Calculated properties

Crystal, Space group, Functional, Remark, Surface energy [J/m²]
CsCl-type ScCu(110), -, DFT-r2SCAN, -, 1.41
LaSnSe3(10-1), No. 14, r2SCAN+rVV10, perhaps lowered by a distortion, 0.42
TmFe3Si2(10-11), No. 191, DFT-r2SCAN, -, 2.19
Al2S3(110), No. 9, DFT-r2SCAN, may be polar, 0.55
Rb3BP2(010), No. 15, r2SCAN+rVV10, -, 0.30
Nb2WB2(221), No. 127, DFT-r2SCAN, -, 3.56
BaMg6Zn4(30-31), No. 187, DFT-r2SCAN, -, 0.84
MoSi2-type Au2Al(211), -, DFT-r2SCAN, -, 0.95